Task: estimate the DFT (LDA) result for nickel monoselenide (Cmcm, orthorhombic).
Answer: magnetic moment per atom 0.00 μB/atom

Task: estimate the DFT (r2SCAN) result for ordered Zr<sub>2</sub>Si<sub>2</sub>AsSe<sub>0.5</sub>S<sub>0.5</sub> (P4mm, tetragonal).
Answer: magnetic moment per atom 0.00 μB/atom

Task: estimate the DFT (r2SCAN) result for Ga2O3 (P61).
Answer: magnetic moment per atom 0.00 μB/atom

Task: estimate the DFT (r2SCAN) result for tetragonal NbRu.
Answer: magnetic moment per atom 0.00 μB/atom